First-principles data

| Compound | Symmetry | Case | Functional | Result |
|---|---|---|---|---|
| Hf₂MoRu | P4/mmm, no. 123 | (110) surface, 6.8 Å thick film | mBEEF | DOS near E_F (about ±0.2 eV) 1.260 states/eV per atom |
| V₄AgGaC₂ | P6̄m2, no. 187 | - | PBEsol | atomic volume 12 Å³ per atom |